An atomically thin sheet of Mo$_2$NbReS$_8$ was studied in DFT (r2SCAN) (remark: doubtful: it includes the strain energy of another functional's geometry), where its ΔE$_{mix}$ vs. isostructural 2D MoReS$_4$ and 2D MoNbS$_4$ equals -128.7 meV per atom.